Relaxed structures from a DFT study of interstitial C at the coincidence interface of Si-terminated CoSi2(111) with N-terminated wurtzite AlN(000-1)

They can include metastable forms and reference structures, such as a clean host or a free molecule. Learned potentials proposed many of the starting structures, and made any amorphous part.

A periodic cell (Al52CCo36N52Si72), relaxed in r2SCAN with the first 53 atoms held:
213
Lattice="11.2757 0 0 -5.6379 9.765 0 -1.1469 0.1713 22.6088" pbc="T T T"
Co 1.336 0.037 0.411
Co 5.09 0.062 0.425
Co 3.143 3.246 0.444
Co -0.554 3.274 0.433
Co -2.417 6.636 0.377
Co 5.113 6.554 0.401
Co 3.284 9.759 0.373
Co 6.971 3.286 0.582
Si -0.534 5.492 1.172
Si 3.195 5.456 1.185
Si 1.358 8.713 1.197
Si 5.07 2.213 1.343
Si 8.859 2.172 1.307
Si 6.989 5.485 1.274
Si 5.119 8.709 1.316
Si -2.42 8.757 1.317
Si 1.305 2.182 1.351
N 0.176 6.709 19.482
N 4.488 2.232 19.63
N 7.559 2.936 19.614
N -0.649 3.712 19.625
N 2.351 4.533 19.625
N 5.415 5.24 19.62
N -2.798 5.924 19.609
N 3.19 7.514 19.621
N -2.012 8.928 19.637
N 0.988 9.7 19.614
N 9.715 0.719 19.677
N 1.488 1.466 19.693
N -5.023 8.213 19.681
Al 6.229 1.706 20.177
Al 4.09 4 20.186
Al 7.144 4.7 20.184
Al -1.04 5.482 20.207
Al 1.856 6.281 20.202
Al -0.272 8.388 20.196
Al 3.259 0.918 20.273
Al -1.973 2.517 20.271
Al 1.117 3.248 20.291
Al 4.889 6.96 20.266
Al -3.301 7.631 20.295
Al 2.716 9.279 20.291
Al 0.179 0.21 20.4
Si 0.177 4.501 22.486
Si -5.459 7.832 22.547
Si 2.111 7.807 22.468
Si -1.71 7.852 22.473
Si -1.66 1.294 22.553
Si 2.057 1.276 22.568
Si 5.848 1.311 22.583
Si 3.943 4.515 22.59
Si -3.594 4.557 22.588
Co 0.189 6.721 22.59
Si 8.89 0.024 2.741
Si -2.432 6.575 2.746
Si 1.347 6.561 2.698
Si 5.093 6.551 2.748
Si 1.343 0.047 2.781
Si 5.077 0.052 2.769
Si -0.532 3.257 2.77
Si 3.202 3.26 2.793
Si 6.958 3.269 2.845
Co -0.506 5.469 3.411
Co 1.344 8.728 3.437
Co 3.184 5.462 3.454
Co 6.953 5.481 3.529
Co 1.338 2.19 3.641
Co 5.067 2.177 3.644
Co 8.87 2.158 3.561
Co -2.439 8.74 3.578
Co 5.126 8.72 3.57
Si -2.405 4.378 4.137
Si -0.538 7.644 4.211
Si 3.22 7.643 4.24
Si 1.335 4.364 4.321
Si 5.065 4.38 4.298
Si -0.531 1.099 4.409
Si 6.974 1.111 4.351
Si -4.297 7.639 4.369
Si 3.186 1.103 4.482
Si -0.535 5.445 5.676
Si 3.187 5.448 5.736
Si 1.349 8.777 5.724
Si 8.877 2.106 5.822
Si 6.923 5.472 5.777
Si 1.348 2.167 5.937
Si 5.038 2.156 5.921
Si -2.455 8.738 5.864
Si 5.152 8.742 5.859
Co -2.43 4.349 6.365
Co -0.508 7.633 6.472
Co 3.209 7.667 6.505
Co 5.017 4.399 6.642
Co 1.319 4.42 6.743
Co -0.537 1.086 6.819
Co 7.03 1.082 6.8
Co -4.279 7.618 6.777
Co 3.147 1.039 6.965
Si -2.368 6.471 7.044
Si 1.333 6.611 7.004
Si -0.607 3.318 7.138
Si 6.989 3.313 7.078
Si 5.052 6.556 7.156
Si -0.526 9.739 7.303
Si 3.153 3.263 7.401
Si 3.257 9.712 7.488
Si -4.372 9.71 7.757
Si -2.438 4.23 8.659
Si 3.178 7.397 8.67
Si -0.896 7.521 8.711
Si 5.232 3.701 8.796
Si 6.996 0.516 9.027
Si 1.168 5.017 8.999
Si 6.512 7.431 9.02
Si -0.518 1.108 9.107
Co 7.201 2.776 9.233
Co -2.791 6.358 9.233
Co 4.845 5.852 9.295
Co 3.55 2.362 9.45
Co -0.427 3.423 9.354
Co -1.017 9.655 9.471
C 0.355 6.59 9.889
Si 6.923 4.926 10.175
Co 2.872 9.034 10.206
Si 9.069 2.298 10.303
Co 2.385 6.283 10.343
Co -5.023 9.376 10.274
Si 5.562 1.789 10.379
Si 1.446 2.818 10.354
Si -1.039 5.444 10.352
Si 3.605 4.353 10.473
Si -3.016 8.121 10.487
Si 0.559 8.379 10.493
Si 2.767 0.682 10.568
Si 4.718 7.587 10.63
N 7.044 4.789 12.046
N 6.074 1.74 12.148
N 9.216 2.423 12.101
N 1.123 3.127 12.16
N 4.021 4.042 12.231
N -1.112 5.413 12.16
N -0.09 8.453 12.207
N 0.209 0.195 12.279
N 3.151 0.909 12.347
N 4.95 7.089 12.334
N -3.156 7.755 12.262
N 2.776 9.269 12.269
N 1.96 6.217 12.369
Al 7.457 2.99 12.634
Al 9.752 0.667 12.737
Al -0.669 3.634 12.653
Al -2.853 5.956 12.704
Al 4.389 2.259 12.814
Al 5.336 5.295 12.755
Al 0.234 6.673 12.775
Al -4.949 8.283 12.831
Al -1.853 8.977 12.837
Al 1.098 9.797 12.805
Al 1.436 1.405 12.898
Al 2.301 4.493 12.852
Al 3.161 7.535 12.854
N 7.528 2.977 14.568
N -0.679 3.686 14.577
N -2.863 5.95 14.607
N 9.734 0.727 14.663
N 4.485 2.237 14.693
N 2.327 4.446 14.724
N 5.375 5.233 14.655
N 0.162 6.714 14.671
N 3.22 7.507 14.742
N -4.982 8.225 14.721
N -1.947 8.972 14.706
N 1.043 9.767 14.686
N 1.473 1.46 14.759
Al 6.234 1.745 15.25
Al -1.999 2.466 15.209
Al 7.11 4.718 15.224
Al -1.129 5.435 15.197
Al 1.92 6.229 15.236
Al 0.172 0.205 15.299
Al 3.212 0.956 15.296
Al 1.03 3.204 15.294
Al 4.072 3.988 15.281
Al 4.962 6.995 15.271
Al -3.262 7.706 15.264
Al -0.228 8.477 15.264
Al 2.79 9.264 15.267
N 6.24 1.727 17.146
N -1.988 2.468 17.121
N 7.124 4.71 17.126
N -1.123 5.438 17.086
N 1.924 6.232 17.121
N -0.256 8.478 17.134
N 0.175 0.207 17.194
N 3.21 0.952 17.185
N 1.047 3.213 17.178
N 4.084 3.983 17.169
N 4.956 6.983 17.167
N -3.283 7.701 17.157
N 2.777 9.257 17.161
Al 0.177 6.709 17.633
Al 4.5 2.222 17.738
Al 7.56 2.958 17.72
Al -0.684 3.709 17.732
Al 2.338 4.494 17.73
Al 5.396 5.237 17.729
Al -2.832 5.951 17.716
Al 3.209 7.497 17.719
Al -1.992 8.954 17.741
Al 1.034 9.724 17.723
Al 9.721 0.72 17.771
Al 1.473 1.458 17.785
Al -5.017 8.223 17.775

A slab (Al52CCo36N52Si72, net moment 8 μB), relaxed in r2SCAN with the first 53 atoms held:
213
Lattice="11.2757 0 0 -5.6379 9.765 0 0 0 33.66" pbc="T T F"
N 0.176 6.709 13.651
N 9.715 0.719 13.846
N 4.488 2.232 13.799
N 7.559 2.936 13.782
N -0.649 3.712 13.794
N 2.351 4.533 13.793
N 5.415 5.24 13.789
N -2.798 5.924 13.778
N 3.19 7.514 13.79
N 6.253 8.213 13.85
N -2.012 8.928 13.806
N 0.988 9.7 13.783
N 1.488 1.466 13.862
Al 6.229 1.706 14.346
Al 3.259 0.918 14.441
Al 9.303 2.517 14.44
Al 4.09 4 14.354
Al 7.144 4.7 14.353
Al -1.04 5.482 14.376
Al 1.856 6.281 14.371
Al 4.889 6.96 14.434
Al -0.272 8.388 14.364
Al 1.117 3.248 14.46
Al -3.301 7.631 14.463
Al 2.716 9.279 14.459
Al 0.179 0.21 14.569
Si 2.111 7.807 16.637
Si -1.71 7.852 16.642
Si 2.057 1.276 16.737
Si 9.616 1.294 16.721
Si 0.177 4.501 16.654
Si 5.817 7.832 16.716
Si 5.848 1.311 16.752
Si 3.943 4.515 16.758
Si 7.682 4.557 16.756
Co 0.189 6.721 16.759
Co 0.189 0.208 17.189
Co 3.943 0.233 17.203
Co 7.775 0.165 17.151
Co -1.701 3.445 17.211
Co 1.996 3.418 17.222
Co 3.966 6.725 17.178
Co -3.564 6.808 17.154
Co 5.824 3.458 17.36
Si -1.681 5.663 17.95
Si 2.048 5.628 17.963
Si 0.211 8.884 17.974
Si 7.712 2.344 18.084
Si 0.158 2.354 18.128
Si 3.924 2.384 18.12
Si 5.842 5.656 18.052
Si -3.567 8.929 18.094
Si 3.972 8.88 18.094
N 3.216 0.968 6.536
N 9.28 2.467 6.5
N -1.122 5.465 6.548
N 4.951 6.968 6.5
N -0.26 8.471 6.538
N 0.176 0.207 6.617
N 6.244 1.714 6.627
N 1.04 3.209 6.616
N 4.081 3.968 6.551
N 7.111 4.72 6.625
N 1.91 6.225 6.622
N -3.29 7.731 6.614
N 2.782 9.23 6.613
Al 9.705 0.783 6.947
Al 4.462 2.233 6.927
Al -0.749 3.721 6.897
Al 5.327 5.244 6.912
Al 0.121 6.737 6.909
Al 3.281 7.458 6.939
Al 6.202 8.173 6.949
Al -1.95 9.019 6.909
Al 1.001 9.681 6.95
Al 1.532 1.44 6.964
Al 7.609 2.947 6.953
Al 2.391 4.451 6.957
Al -2.806 5.96 6.951
N 9.731 0.691 8.894
N 1.466 1.464 8.904
N 4.523 2.202 8.908
N 7.544 2.968 8.904
N -0.668 3.696 8.882
N 2.34 4.465 8.897
N 5.394 5.22 8.901
N -2.875 5.973 8.891
N 0.197 6.717 8.888
N 3.206 7.483 8.887
N 6.259 8.24 8.896
N -2.011 8.961 8.887
N 1.062 9.745 8.892
Al -1.113 5.453 9.343
Al -0.262 8.475 9.348
Al 0.181 0.21 9.448
Al 3.212 0.951 9.394
Al 6.247 1.719 9.431
Al 9.299 2.458 9.382
Al 1.045 3.213 9.432
Al 4.093 3.964 9.385
Al 7.111 4.718 9.427
Al 1.918 6.223 9.403
Al 4.954 6.976 9.384
Al -3.296 7.723 9.428
Al 2.784 9.229 9.428
N 3.204 0.952 11.349
N 9.299 2.456 11.333
N 4.084 3.975 11.339
N -1.12 5.448 11.282
N 1.931 6.23 11.313
N 4.948 6.987 11.337
N -0.27 8.48 11.29
N 2.777 9.241 11.349
N 0.181 0.21 11.376
N 6.243 1.711 11.357
N 1.065 3.21 11.358
N 7.126 4.71 11.351
N -3.302 7.708 11.353
Al 0.175 6.718 11.764
Al 9.723 0.715 11.907
Al 1.483 1.459 11.916
Al 4.498 2.216 11.862
Al 7.564 2.951 11.86
Al -0.674 3.714 11.854
Al 2.351 4.488 11.864
Al 5.39 5.232 11.856
Al -2.831 5.955 11.854
Al 3.211 7.489 11.862
Al 6.249 8.222 11.91
Al -1.998 8.959 11.862
Al 1.026 9.711 11.857
Si -3.57 6.733 19.537
Si 0.187 6.721 19.491
Si 3.956 6.719 19.549
Si 0.186 0.203 19.581
Si 3.946 0.214 19.564
Si 7.723 0.203 19.553
Si -1.699 3.464 19.564
Si 2.049 3.458 19.577
Si 5.833 3.469 19.633
Co 2.044 5.648 20.24
Co -1.672 5.655 20.228
Co 0.195 8.866 20.232
Co 5.836 5.652 20.329
Co -3.566 8.888 20.34
Co 3.955 8.88 20.348
Co 0.173 2.373 20.363
Co 3.935 2.377 20.355
Co 7.72 2.37 20.35
Si 2.062 1.292 21.093
Si 5.829 1.272 21.071
Si 9.58 1.281 21.138
Si 0.179 4.556 21.093
Si 3.936 4.57 21.07
Si 7.728 4.565 21.104
Si -1.678 7.805 21.097
Si 2.067 7.797 21.09
Si 5.837 7.801 21.133
Si 3.945 2.391 22.64
Si 7.72 2.408 22.65
Si 2.053 5.628 22.58
Si 5.844 5.635 22.631
Si -1.677 5.65 22.561
Si -3.545 8.886 22.638
Si 0.219 8.893 22.561
Si 0.14 2.365 22.663
Si 3.976 8.861 22.66
Co 2.042 1.303 23.375
Co 5.846 1.302 23.36
Co 9.539 1.256 23.449
Co 0.164 4.546 23.386
Co 3.943 4.562 23.365
Co 7.745 4.588 23.42
Co -1.645 7.811 23.389
Co 2.077 7.789 23.379
Co 5.882 7.786 23.451
Si 3.95 0.271 24.096
Si 2.062 3.481 24.149
Si 5.846 3.48 24.143
Si 0.181 0.202 24.175
Si 7.654 0.164 24.221
Si -1.695 3.441 24.199
Si -3.506 6.73 24.241
Si 0.211 6.701 24.155
Si 3.963 6.719 24.159
Si -1.71 7.99 25.586
Si 9.459 1.2 25.743
Si 2.009 1.323 25.657
Si 5.804 1.354 25.652
Si 0.174 4.492 25.668
Si 3.975 4.549 25.66
Si 7.761 4.592 25.723
Si 2.081 7.724 25.673
Si 5.934 7.781 25.757
Co 3.913 0.343 26.377
Co 5.876 3.522 26.438
Co 0.246 6.627 26.448
Co 4.028 6.715 26.445
Co 0.117 0.204 26.459
Co -1.705 3.347 26.506
Co 2.061 3.465 26.451
Co 7.513 0.062 26.555
Co -3.337 6.805 26.635
Si 0.22 2.348 27.105
Si 7.653 2.293 27.123
Si 3.975 2.463 27.093
Si 2.167 5.605 27.051
Si 5.929 5.675 27.127
Si 3.896 8.866 27.123
Si -3.595 9.041 27.116
Si -1.669 5.324 27.338
C -1.369 7.136 27.324
Si -0.226 8.79 27.409

A slab (Al52CCo36N52Si72, net moment 8 μB), relaxed in r2SCAN with the first 53 atoms held:
213
Lattice="11.2757 0 0 -5.6379 9.765 0 0 0 33.66" pbc="T T F"
N 0.176 6.709 13.651
N 9.715 0.719 13.846
N 4.488 2.232 13.799
N 7.559 2.936 13.782
N -0.649 3.712 13.794
N 2.351 4.533 13.793
N 5.415 5.24 13.789
N -2.798 5.924 13.778
N 3.19 7.514 13.79
N 6.253 8.213 13.85
N -2.012 8.928 13.806
N 0.988 9.7 13.783
N 1.488 1.466 13.862
Al 6.229 1.706 14.346
Al 3.259 0.918 14.441
Al 9.303 2.517 14.44
Al 4.09 4 14.354
Al 7.144 4.7 14.353
Al -1.04 5.482 14.376
Al 1.856 6.281 14.371
Al 4.889 6.96 14.434
Al -0.272 8.388 14.364
Al 1.117 3.248 14.46
Al -3.301 7.631 14.463
Al 2.716 9.279 14.459
Al 0.179 0.21 14.569
Si 2.111 7.807 16.637
Si -1.71 7.852 16.642
Si 2.057 1.276 16.737
Si 9.616 1.294 16.721
Si 0.177 4.501 16.654
Si 5.817 7.832 16.716
Si 5.848 1.311 16.752
Si 3.943 4.515 16.758
Si 7.682 4.557 16.756
Co 0.189 6.721 16.759
Co 0.189 0.208 17.189
Co 3.943 0.233 17.203
Co 7.775 0.165 17.151
Co -1.701 3.445 17.211
Co 1.996 3.418 17.222
Co 3.966 6.725 17.178
Co -3.564 6.808 17.154
Co 5.824 3.458 17.36
Si -1.681 5.663 17.95
Si 2.048 5.628 17.963
Si 0.211 8.884 17.974
Si 7.712 2.344 18.084
Si 0.158 2.354 18.128
Si 3.924 2.384 18.12
Si 5.842 5.656 18.052
Si -3.567 8.929 18.094
Si 3.972 8.88 18.094
N 3.216 0.968 6.536
N 9.28 2.467 6.501
N -1.122 5.465 6.548
N 4.951 6.968 6.5
N -0.26 8.471 6.539
N 0.175 0.207 6.617
N 6.244 1.714 6.627
N 1.04 3.209 6.616
N 4.081 3.968 6.55
N 7.111 4.72 6.625
N 1.91 6.225 6.621
N -3.29 7.731 6.614
N 2.782 9.23 6.613
Al 9.705 0.783 6.947
Al 4.462 2.233 6.927
Al -0.749 3.721 6.897
Al 5.327 5.244 6.912
Al 0.121 6.737 6.909
Al 3.281 7.458 6.939
Al 6.202 8.173 6.949
Al -1.95 9.019 6.909
Al 1.001 9.681 6.95
Al 1.532 1.44 6.964
Al 7.609 2.947 6.953
Al 2.391 4.451 6.957
Al -2.806 5.96 6.951
N 9.731 0.691 8.893
N 1.466 1.464 8.904
N 4.523 2.202 8.908
N 7.544 2.968 8.904
N -0.668 3.696 8.882
N 2.34 4.465 8.896
N 5.394 5.22 8.901
N -2.875 5.972 8.891
N 0.197 6.716 8.888
N 3.206 7.483 8.886
N 6.259 8.24 8.895
N -2.011 8.961 8.887
N 1.062 9.745 8.892
Al -1.113 5.453 9.343
Al -0.262 8.475 9.348
Al 0.181 0.21 9.448
Al 3.212 0.951 9.394
Al 6.247 1.719 9.431
Al 9.299 2.458 9.382
Al 1.045 3.213 9.432
Al 4.093 3.964 9.385
Al 7.111 4.718 9.427
Al 1.918 6.223 9.403
Al 4.954 6.976 9.384
Al -3.296 7.723 9.428
Al 2.784 9.229 9.428
N 3.204 0.952 11.349
N 9.299 2.456 11.333
N 4.084 3.975 11.339
N -1.12 5.448 11.282
N 1.931 6.23 11.313
N 4.948 6.987 11.337
N -0.27 8.48 11.29
N 2.777 9.241 11.349
N 0.181 0.21 11.376
N 6.243 1.71 11.357
N 1.065 3.21 11.358
N 7.126 4.71 11.351
N -3.302 7.707 11.353
Al 0.175 6.718 11.764
Al 9.723 0.714 11.907
Al 1.482 1.459 11.916
Al 4.498 2.216 11.862
Al 7.564 2.951 11.859
Al -0.674 3.714 11.855
Al 2.351 4.488 11.864
Al 5.39 5.232 11.856
Al -2.832 5.955 11.854
Al 3.211 7.489 11.862
Al 6.249 8.222 11.91
Al -1.998 8.958 11.862
Al 1.026 9.711 11.857
Si 7.713 0.2 19.546
Si -3.564 6.735 19.545
Si 0.188 6.72 19.491
Si 0.186 0.211 19.582
Si 3.946 0.214 19.563
Si -1.701 3.46 19.561
Si 2.054 3.459 19.575
Si 5.824 3.458 19.635
Si 3.944 6.721 19.55
Co -1.659 5.644 20.245
Co 0.192 8.863 20.238
Co 7.719 2.355 20.348
Co 2.037 5.644 20.253
Co 5.832 5.653 20.312
Co -3.563 8.899 20.349
Co 3.943 8.892 20.347
Co 0.179 2.387 20.354
Co 3.928 2.367 20.368
Si 2.065 1.29 21.14
Si 5.826 1.269 21.086
Si 9.581 1.286 21.139
Si 0.187 4.563 21.143
Si 3.939 4.565 21.074
Si 7.721 4.557 21.069
Si -1.684 7.805 21.097
Si 2.066 7.803 21.102
Si 5.83 7.807 21.103
Si 0.185 2.422 22.575
Si 7.707 2.366 22.643
Si -1.694 5.644 22.574
Si 2.069 5.643 22.579
Si 5.825 5.633 22.606
Si 0.19 8.892 22.557
Si 3.941 2.368 22.657
Si -3.563 8.899 22.654
Si 3.939 8.896 22.652
Co 5.825 1.269 23.387
Co 3.954 4.57 23.369
Co 7.698 4.566 23.364
Co -1.678 7.8 23.397
Co 2.054 7.8 23.402
Co 5.826 7.772 23.4
Co 2.026 1.33 23.467
Co 9.62 1.329 23.466
Co 0.187 4.567 23.529
Si 0.186 0.115 24.138
Si 5.827 3.453 24.134
Si 0.188 6.76 24.093
Si 3.945 0.202 24.184
Si 7.705 0.202 24.186
Si -1.763 3.526 24.151
Si 2.138 3.527 24.152
Si -3.564 6.716 24.163
Si 3.941 6.718 24.165
Co 0.186 2.374 24.918
Si 5.825 1.277 25.671
Si 3.957 4.534 25.662
Si 7.694 4.534 25.66
Si -1.641 7.763 25.686
Si 2.015 7.763 25.689
Si 5.825 7.787 25.709
Si 2.156 1.284 25.775
Si 9.492 1.284 25.774
Si 0.187 4.916 25.879
C 0.188 6.93 26.177
Co 0.187 0.258 26.42
Co -1.573 3.508 26.442
Co 1.947 3.508 26.443
Co 5.826 3.454 26.428
Co 3.989 0.135 26.493
Co 7.661 0.135 26.496
Co -3.526 6.734 26.478
Co 3.902 6.734 26.481
Si 3.924 2.39 27.097
Si 7.728 2.391 27.099
Si 5.827 5.637 27.058
Si 0.188 8.765 27.148
Si -3.607 8.905 27.073
Si 3.984 8.905 27.075
Si 0.188 2.317 27.31
Si -1.946 5.485 27.288
Si 2.321 5.485 27.29

A slab (Al52Co36N52Si72, net moment 6.2 μB), relaxed in r2SCAN with the first 53 atoms held:
212
Lattice="11.2757 0 0 -5.6379 9.765 0 0 0 33.66" pbc="T T F"
N 0.176 6.709 13.651
N 9.715 0.719 13.846
N 4.488 2.232 13.799
N 7.559 2.936 13.782
N -0.649 3.712 13.794
N 2.351 4.533 13.793
N 5.415 5.24 13.789
N -2.798 5.924 13.778
N 3.19 7.514 13.79
N 6.253 8.213 13.85
N -2.012 8.928 13.806
N 0.988 9.7 13.783
N 1.488 1.466 13.862
Al 6.229 1.706 14.346
Al 3.259 0.918 14.441
Al 9.303 2.517 14.44
Al 4.09 4 14.354
Al 7.144 4.7 14.353
Al -1.04 5.482 14.376
Al 1.856 6.281 14.371
Al 4.889 6.96 14.434
Al -0.272 8.388 14.364
Al 1.117 3.248 14.46
Al -3.301 7.631 14.463
Al 2.716 9.279 14.459
Al 0.179 0.21 14.569
Si 2.111 7.807 16.637
Si -1.71 7.852 16.642
Si 2.057 1.276 16.737
Si 9.616 1.294 16.721
Si 0.177 4.501 16.654
Si 5.817 7.832 16.716
Si 5.848 1.311 16.752
Si 3.943 4.515 16.758
Si 7.682 4.557 16.756
Co 0.189 6.721 16.759
Co 0.189 0.208 17.189
Co 3.943 0.233 17.203
Co 7.775 0.165 17.151
Co -1.701 3.445 17.211
Co 1.996 3.418 17.222
Co 3.966 6.725 17.178
Co -3.564 6.808 17.154
Co 5.824 3.458 17.36
Si -1.681 5.663 17.95
Si 2.048 5.628 17.963
Si 0.211 8.884 17.974
Si 7.712 2.344 18.084
Si 0.158 2.354 18.128
Si 3.924 2.384 18.12
Si 5.842 5.656 18.052
Si -3.567 8.929 18.094
Si 3.972 8.88 18.094
N 3.216 0.968 6.537
N 9.28 2.467 6.501
N -1.122 5.465 6.548
N 4.951 6.968 6.5
N -0.26 8.471 6.539
N 0.175 0.207 6.617
N 6.244 1.714 6.627
N 1.04 3.209 6.616
N 4.081 3.968 6.55
N 7.111 4.72 6.625
N 1.91 6.225 6.621
N -3.29 7.731 6.614
N 2.782 9.23 6.613
Al 9.705 0.783 6.947
Al 4.462 2.233 6.927
Al -0.749 3.721 6.897
Al 5.327 5.244 6.912
Al 0.121 6.737 6.909
Al 3.281 7.458 6.939
Al 6.202 8.173 6.949
Al -1.95 9.019 6.909
Al 1.001 9.682 6.95
Al 1.532 1.44 6.964
Al 7.609 2.947 6.953
Al 2.391 4.451 6.957
Al -2.806 5.96 6.951
N 9.731 0.691 8.894
N 1.466 1.464 8.904
N 4.523 2.202 8.908
N 7.544 2.968 8.904
N -0.668 3.696 8.882
N 2.34 4.465 8.896
N 5.394 5.22 8.901
N -2.875 5.973 8.891
N 0.197 6.716 8.888
N 3.206 7.483 8.887
N 6.259 8.24 8.896
N -2.011 8.961 8.888
N 1.062 9.745 8.892
Al -1.113 5.453 9.343
Al -0.262 8.475 9.348
Al 0.181 0.21 9.448
Al 3.212 0.951 9.394
Al 6.247 1.719 9.431
Al 9.299 2.458 9.382
Al 1.045 3.213 9.432
Al 4.093 3.964 9.385
Al 7.111 4.718 9.427
Al 1.918 6.223 9.403
Al 4.954 6.976 9.384
Al -3.296 7.723 9.428
Al 2.784 9.229 9.428
N 3.204 0.952 11.349
N 9.299 2.456 11.333
N 4.084 3.975 11.339
N -1.12 5.448 11.282
N 1.931 6.23 11.313
N 4.948 6.987 11.337
N -0.27 8.48 11.29
N 2.778 9.241 11.349
N 0.181 0.21 11.376
N 6.243 1.711 11.357
N 1.065 3.21 11.358
N 7.126 4.71 11.351
N -3.302 7.707 11.354
Al 0.175 6.718 11.764
Al 9.723 0.715 11.907
Al 1.483 1.459 11.916
Al 4.498 2.216 11.862
Al 7.564 2.951 11.859
Al -0.674 3.714 11.855
Al 2.351 4.488 11.864
Al 5.39 5.232 11.856
Al -2.831 5.955 11.854
Al 3.211 7.489 11.862
Al 6.249 8.222 11.91
Al -1.998 8.958 11.861
Al 1.026 9.711 11.857
Si -3.57 6.734 19.545
Si 0.189 6.724 19.497
Si 3.952 6.72 19.546
Si 0.187 0.208 19.58
Si 3.945 0.218 19.568
Si 7.714 0.202 19.55
Si -1.699 3.459 19.566
Si 2.055 3.459 19.573
Si 5.823 3.465 19.633
Co -1.666 5.649 20.235
Co 2.047 5.652 20.231
Co 0.193 8.869 20.245
Co 7.711 2.364 20.344
Co 5.828 5.651 20.326
Co -3.568 8.897 20.347
Co 3.945 8.884 20.338
Co 0.182 2.377 20.362
Co 3.935 2.376 20.357
Si 2.066 1.295 21.131
Si 5.824 1.275 21.095
Si 9.583 1.287 21.108
Si 0.189 4.56 21.097
Si 3.933 4.567 21.083
Si 7.724 4.562 21.072
Si -1.684 7.803 21.098
Si 2.065 7.799 21.1
Si 5.829 7.806 21.107
Si 0.188 2.385 22.649
Si 3.95 2.376 22.63
Si 7.709 2.376 22.643
Si -1.677 5.641 22.586
Si 2.058 5.644 22.55
Si 5.815 5.634 22.629
Si 0.197 8.885 22.59
Si 3.946 8.887 22.644
Si -3.561 8.904 22.659
Co 2.074 1.318 23.438
Co 5.82 1.287 23.399
Co 9.587 1.293 23.401
Co 0.204 4.564 23.396
Co 3.909 4.551 23.385
Co 7.712 4.559 23.369
Co -1.675 7.806 23.388
Co 2.064 7.787 23.399
Co 5.83 7.804 23.404
Si 0.192 0.2 24.169
Si 3.954 0.194 24.179
Si 7.7 0.197 24.156
Si -1.693 3.482 24.151
Si 2.045 3.469 24.181
Si 5.85 3.462 24.155
Si -3.555 6.723 24.163
Si 0.183 6.73 24.186
Si 3.951 6.751 24.177
Si 4.004 4.588 25.555
Si 2.074 1.334 25.713
Si 5.834 1.311 25.706
Si 9.577 1.289 25.691
Si 0.223 4.542 25.685
Si 7.706 4.541 25.681
Si -1.665 7.815 25.697
Si 2.086 7.798 25.706
Si 5.816 7.81 25.709
Co 7.704 0.208 26.427
Co -1.652 3.49 26.442
Co 0.228 0.232 26.459
Co 3.92 0.255 26.484
Co 5.805 3.484 26.478
Co -3.562 6.722 26.458
Co 0.215 6.669 26.494
Co 3.953 6.693 26.499
Si 0.103 2.338 27.119
Si 7.725 2.393 27.071
Si -1.715 5.655 27.099
Si -3.558 8.855 27.095
Si 0.18 8.881 27.098
Si 3.963 8.901 27.087
Si 5.903 5.673 27.206
Si 4.034 2.296 27.312
Si 2.036 5.756 27.336
Co 3.91 4.528 27.746
